First-principles data

We ran r²SCAN on tetragonal ScGeNbO$_6$ (space group P4$_2$nm) and found that its mean Sc on-site force constant is 245 N/m, its mean Ge on-site force constant is 366 N/m, its mean Nb on-site force constant is 455 N/m and its mean O on-site force constant is 229 N/m.
When trigonal SrTiTeO$_6$ (space group P312) is calculated with r²SCAN, the mean Sr on-site force constant is 94 N/m, the mean Ti on-site force constant is 360 N/m, the mean Te on-site force constant is 746 N/m and the mean O on-site force constant is 230 N/m.